Within vdW-DF-C09, Sr$_{2}$Ni$_{2}$SnSi$_{3}$ (space group Cm, no. 8) (+1.5% uniaxial strain along [100]) is found to have a density of states within about 0.4 eV of the Fermi level of 0.464 states/eV per atom. In$_{2}$CrO$_{6}$ (space group I-42m, no. 121) was studied in mTASK, where its hole mass (harmonic mean over directions) equals 1.503 m_e.